Calculated properties

copper (space group #225), pair of substitutional chlorine (replacing copper) and interstitial hydrogen atoms, supercell size: 108 sites
functional: PBEsol on rescaled r2SCAN geometries
remark: not checked against measurements
binding energy of the lowest-energy configuration found (positive = attractive): 0.041 eV

one Co atom on a free-standing GaS monolayer missing one S atom from its upper face
functional: HSE06+rVV10 on r2SCAN+rVV10 geometries
remark: the same calculation in r2SCAN+rVV10 missed its lab check
E_b at the lowest-energy site, relative to the free atom (positive = bound): 3.84 eV
energy of the transition state for crossing the sheet, with the free atom as zero: -0.88 eV
energy at the most stable site relative to an adatom on the pristine sheet: -2.89 eV
energy difference between the penetration transition state and an adatom on the pristine sheet, positive if the transition state is higher: 0.07 eV

one chromium atom on an unsupported 1T-HfS2 monolayer with two sulfur vacancies, one on each side, at the closest possible distance
functional: RPBE on r2SCAN+rVV10 geometries
remark: the same calculation in r2SCAN+rVV10 missed its lab check
E_b at the lowest-energy site, relative to the free atom (positive = bound): 2.24 eV
energy of the transition state for crossing the sheet, with the free atom as zero: -0.49 eV
energy at the most stable site relative to an adatom on the pristine sheet: -0.17 eV
energy difference between the penetration transition state and an adatom on the pristine sheet, positive if the transition state is higher: 1.59 eV

Sb (single atom) / free-standing pristine 1L 1H-WSe2
functional: rev-vdW-DF2 on r2SCAN+rVV10 geometries
remark: the same calculation in r2SCAN+rVV10 missed its lab check
E_b at the lowest-energy site, relative to the free atom (positive = bound): 0.30 eV
energy of the transition state for crossing the sheet, with the free atom as zero: 4.84 eV

single Ir atom on free-standing graphene with a six-atom vacancy (one ring removed) whose 6 edge atoms are each terminated by one F
functional: r2SCAN+rVV10
remark: this method missed its lab check; a lower state that displaces an atom of the sheet isn't counted
E_b at the lowest-energy site, relative to the free atom (positive = bound): 1.91 eV
adsorption energy at the most stable site relative to bulk Ir, negative if more stable than the bulk: 5.68 eV
energy at the most stable site relative to an adatom on the pristine sheet: -0.72 eV

aluminum (space group #225), interstitial O-O pair, supercell of 108 sites, pair distance 2.68 Å, 1 shared host neighbour, each O with 4 neighbouring Al
functional: RPBE on rescaled r2SCAN geometries
remark: not checked against measurements; takes r2SCAN's k-mesh correction, which is too large for this functional
E_bind (> 0 attractive, < 0 repulsive): 0.282 eV

one In atom on free-standing graphene with a divacancy whose 4 rim atoms are replaced by N
functional: HSE06+rVV10 on r2SCAN+rVV10 geometries
remark: the same calculation in r2SCAN+rVV10 missed its lab check
E_b at the lowest-energy site, relative to the free atom (positive = bound): 3.90 eV
energy of the transition state for crossing the sheet, with the free atom as zero: -2.89 eV
energy at the most stable site relative to an adatom on the pristine sheet: -2.96 eV
energy difference between the penetration transition state and an adatom on the pristine sheet, positive if the transition state is higher: -1.95 eV

one Zn atom on free-standing pristine monolayer 1T-ZrS2
functional: HSE06+rVV10 on r2SCAN+rVV10 geometries
remark: the same calculation in r2SCAN+rVV10 missed its lab check; may not be converged
E_b at the lowest-energy site, relative to the free atom (positive = bound): 0.07 eV
energy of the transition state for crossing the sheet, with the free atom as zero: 2.63 eV

one zinc atom on an unsupported 1T-SnS2 monolayer with two sulfur vacancies, one on each side, at the closest possible distance
functional: rev-vdW-DF2 on r2SCAN+rVV10 geometries
remark: the same calculation in r2SCAN+rVV10 missed its lab check
E_b at the lowest-energy site, relative to the free atom (positive = bound): 0.57 eV
energy of the transition state for crossing the sheet, with the free atom as zero: 0.11 eV
energy at the most stable site relative to an adatom on the pristine sheet: 0.30 eV
energy difference between the penetration transition state and an adatom on the pristine sheet, positive if the transition state is higher: 0.99 eV

one vanadium atom on an unsupported 1T-SnS2 monolayer with two sulfur vacancies, one on each side, at the closest possible distance
functional: r2SCAN+rVV10
remark: this method missed its lab check; a lower state that displaces an atom of the sheet isn't counted
E_b at the lowest-energy site, relative to the free atom (positive = bound): 5.36 eV
adsorption energy at the most stable site relative to bulk V, negative if more stable than the bulk: -0.45 eV
energy at the most stable site relative to an adatom on the pristine sheet: -0.85 eV

one Mn adatom on free-standing graphene with an isolated C vacancy at a biaxial tensile strain of 2%
functional: r2SCAN+rVV10
remark: this method missed its lab check
E_b at the lowest-energy site, relative to the free atom (positive = bound): 6.38 eV
energy of the transition state for crossing the sheet, with the free atom as zero: -4.26 eV
adsorption energy at the most stable site relative to bulk Mn, negative if more stable than the bulk: -2.93 eV
transition-state energy for passing through the sheet, relative to bulk Mn: -0.80 eV

one K adatom on unsupported graphene with a four-atom hole (a C and its three first neighbours) whose 6 dangling bonds are each passivated by one H
functional: HSE06+rVV10 on r2SCAN+rVV10 geometries
remark: the same calculation in r2SCAN+rVV10 missed its lab check
E_b at the lowest-energy site, relative to the free atom (positive = bound): 1.84 eV
energy of the transition state for crossing the sheet, with the free atom as zero: -0.31 eV
energy at the most stable site relative to an adatom on the pristine sheet: -0.51 eV
energy difference between the penetration transition state and an adatom on the pristine sheet, positive if the transition state is higher: 1.02 eV

single Zn atom on free-standing graphene with a six-atom vacancy (one ring removed) whose 6 edge atoms are each terminated by one H
functional: HSE06+rVV10 on r2SCAN+rVV10 geometries
remark: the same calculation in r2SCAN+rVV10 missed its lab check
E_b at the lowest-energy site, relative to the free atom (positive = bound): 0.19 eV
energy of the transition state for crossing the sheet, with the free atom as zero: 1.99 eV
energy at the most stable site relative to an adatom on the pristine sheet: -0.04 eV
energy difference between the penetration transition state and an adatom on the pristine sheet, positive if the transition state is higher: 2.14 eV

one Ni atom on free-standing pristine monolayer 1H-MoS2, at 6% biaxial tension
functional: RPBE on r2SCAN+rVV10 geometries
remark: the same calculation in r2SCAN+rVV10 missed its lab check
E_b at the lowest-energy site, relative to the free atom (positive = bound): 2.86 eV
energy of the transition state for crossing the sheet, with the free atom as zero: -1.21 eV

Mg adatom on a free-standing graphene monolayer with one missing C atom
functional: rev-vdW-DF2 on r2SCAN+rVV10 geometries
remark: the same calculation in r2SCAN+rVV10 missed its lab check
E_b at the lowest-energy site, relative to the free atom (positive = bound): 1.68 eV
energy of the transition state for crossing the sheet, with the free atom as zero: 1.10 eV
energy at the most stable site relative to an adatom on the pristine sheet: -1.52 eV
energy difference between the penetration transition state and an adatom on the pristine sheet, positive if the transition state is higher: 1.26 eV

Cu (single atom) / free-standing 1L h-BN with one V_N
functional: r2SCAN+rVV10
remark: this method missed its lab check
E_b at the lowest-energy site, relative to the free atom (positive = bound): 2.97 eV
energy of the transition state for crossing the sheet, with the free atom as zero: -0.79 eV
adsorption energy at the most stable site relative to bulk Cu, negative if more stable than the bulk: 1.17 eV
transition-state energy for passing through the sheet, relative to bulk Cu: 3.35 eV
energy at the most stable site relative to an adatom on the pristine sheet: -2.39 eV
energy difference between the penetration transition state and an adatom on the pristine sheet, positive if the transition state is higher: -0.21 eV